Simulation summary

crystal & space group & case & experimental value & method & remark & result \\
\hline
TlCuF4 & No. 65 & at 1 GPa & - & GGA-PBEsol & - & density of states within about 0.2 eV of the Fermi energy 0.477 states/eV per atom; DOS spin polarization near EF -72.61 %; maximum site-projected spin moment 0.368 Bohr magnetons \\
Al4Ni3Pt & No. 146 & -0.5% uniaxial strain along [0001] & - & AM05 & doubtful & density of states within about 0.2 eV of the Fermi energy 0.255 states/eV per atom \\
SnAsGe2 & No. 25 & at 8 GPa & - & MS2 & doubtful & density of states within about 0.2 eV of the Fermi energy 0.359 states/eV per atom \\
Ni2Fe2N & No. 123 & - & - & GGA-PBE & - & density of states within about 0.2 eV of the Fermi energy 0.881 states/eV per atom; DOS spin polarization near EF -64.97 %; maximum site-projected spin moment 2.756 Bohr magnetons \\
In4O4TeSe & Cmmm & - & - & LAK & - & density of states within about 0.2 eV of the Fermi energy 0.194 states/eV per atom \\
Co2SrP2 & No. 139 & +1.6% uniaxial strain along [001] & - & GGA-PBE & - & density of states within about 0.2 eV of the Fermi energy 0.734 states/eV per atom; DOS spin polarization near EF 32.86 %; maximum site-projected spin moment 0.290 Bohr magnetons \\
TiBr3 & - & sheet & - & GGA-PBE & - & density of states within about 0.2 eV of the Fermi energy 0.463 states/eV per atom; DOS spin polarization near EF 99.94 %; maximum site-projected spin moment 0.741 Bohr magnetons \\
VHfO4 & No. 119 & started as Imm2 & - & GGA-PBEsol & - & density of states within about 0.2 eV of the Fermi energy 0.552 states/eV per atom; DOS spin polarization near EF 94.27 %; maximum site-projected spin moment 0.995 Bohr magnetons; energy difference ΔE with respect to the I-4m2 phase 0.16 meV per atom \\
fcc Ni & - & - & shear modulus 76 GPa (fcc), Young's modulus 205 GPa (fcc, 288 K), C11 247 GPa (cubic, single crystal, 298 K) & r²SCAN & - & density of states within about 0.2 eV of the Fermi energy 1.298 states/eV per atom; average band velocity magnitude at EF 3.389 10⁵ m/s; DOS spin polarization near EF -78.08 %; Voigt–Reuss–Hill shear modulus 105.7 GPa; Young's modulus E in the Hill approximation 272.3 GPa; elastic tensor component C11 302.8 GPa \\
Ta5W3 & No. 10 & +1.5% shear strain between [001] and [010] & - & GGA-PBE & - & density of states within about 0.2 eV of the Fermi energy 0.796 states/eV per atom; energy relative to the unstrained structure 1.026 meV per atom; shear component of the stress tensor 1.253 GPa \\
Mn2Fe4CdGe & R-3m & - & - & GGA-PBE & - & density of states within about 0.2 eV of the Fermi energy 1.409 states/eV per atom; DOS spin polarization near EF -7.43 %; maximum site-projected spin moment 1.996 Bohr magnetons \\
GeSb2Te4 & No. 166 & +2.4% biaxial strain in the (0001) plane, other dimensions held & - & GGA-PBEsol & doubtful & density of states within about 0.2 eV of the Fermi energy 0.335 states/eV per atom \\
IrWO4 & No. 187 & - & - & LDA & - & density of states within about 0.2 eV of the Fermi energy 0.945 states/eV per atom \\
Y4PSe3 & No. 221 & on the lattice of Y4PTe3 & - & r2SCAN+rVV10 & doubtful & density of states within about 0.2 eV of the Fermi energy 0.544 states/eV per atom \\
Al4PtCoCu2 & No. 65 & - & - & r2SCAN+rVV10 & - & density of states within about 0.2 eV of the Fermi energy 0.218 states/eV per atom; DOS spin polarization near EF 1.78 %; maximum site-projected spin moment 1.118 Bohr magnetons \\
W3Ge2Si4 & Cm & at 4 GPa & - & r²SCAN & - & density of states within about 0.2 eV of the Fermi energy 0.084 states/eV per atom \\
MoReS4 & - & sheet & - & r2SCAN+SOC & - & density of states within about 0.2 eV of the Fermi energy 0.552 states/eV per atom \\
In3Ni2 & No. 164 & - & - & r²SCAN & - & density of states within about 0.2 eV of the Fermi energy 0.307 states/eV per atom \\
Hf2NbMo2C5 & I4/mmm & on the lattice of Ta2NbMo2C5 & - & r²SCAN & - & density of states within about 0.2 eV of the Fermi energy 0.358 states/eV per atom \\
Zr2P3I3 & No. 6 & - & - & RPBE & - & density of states within about 0.2 eV of the Fermi energy 0.206 states/eV per atom \\
Mo3TiN2 & No. 44 & +2% biaxial strain in the (001) plane, other dimensions held & - & LDA & - & density of states within about 0.2 eV of the Fermi energy 0.405 states/eV per atom; energy relative to the unstrained structure 21.38 meV per atom; average in-plane stress (tensile positive) 13.90 GPa \\
SnNiAg2 & No. 6 & - & - & PW91 & - & density of states within about 0.2 eV of the Fermi energy 0.491 states/eV per atom \\
Pt2GeSi & No. 26 & +1% biaxial strain in the (001) plane & - & GGA-PBE & - & density of states within about 0.2 eV of the Fermi energy 0.254 states/eV per atom; energy relative to the unstrained structure 2.265 meV per atom; average in-plane stress (tensile positive) 2.186 GPa \\
NiSb & F-43m & - & - & RPBE & - & density of states within about 0.2 eV of the Fermi energy 0.856 states/eV per atom; average band velocity magnitude at EF 6.624 10⁵ m/s \\